Computed values

When the Ir_Si defect in beta-Si3N4 is calculated with DD-RSH-CAM, the minimum Ir–N interatomic distance in charge state -5 is 2.03 Å and the Ir dopant offset from the lattice site at q = -5 is 0.85 Å. We ran HSE06 on Ir on B's site in h-BN (P63/mmc) and found that its minimum Ir–N interatomic distance in charge state -1 is 1.97 Å, its Ir dopant offset from the lattice site at q = -1 is 1.32 Å, its minimum Ir–N interatomic distance in charge state -2 is 1.99 Å, its Ir dopant offset from the lattice site at q = -2 is 1.01 Å, its minimum Ir–N interatomic distance in charge state -3 is 2.05 Å and its Ir dopant offset from the lattice site at q = -3 is 1.03 Å. We ran HSE06 on Ir on Al's site in wurtzite AlN (P63mc) and found that its minimum Ir–N interatomic distance in charge state +2 is 1.91 Å, its Ir dopant offset from the lattice site at q = +2 is 0.19 Å, its minimum Ir–N interatomic distance in charge state +1 is 1.97 Å, its Ir dopant offset from the lattice site at q = +1 is 0.21 Å, its minimum Ir–N interatomic distance in charge state 0 is 2.06 Å and its Ir dopant offset from the lattice site at q = 0 is 0.15 Å. We ran r²SCAN on the Ir_Al defect in monoclinic ordered In0.125Al0.875N (Cm) (atomically ordered alloy, substitution at the 4b Wyckoff site, 4 neighbouring N atoms, average site–N distance 1.90 Å) and found that its minimum Ir–N interatomic distance in charge state +2 is 1.94 Å, its Ir dopant offset from the lattice site at q = +2 is 0.14 Å, its minimum Ir–N interatomic distance in charge state +1 is 2.00 Å, its Ir dopant offset from the lattice site at q = +1 is 0.10 Å, its minimum Ir–N interatomic distance in charge state 0 is 2.04 Å and its Ir dopant offset from the lattice site at q = 0 is 0.07 Å.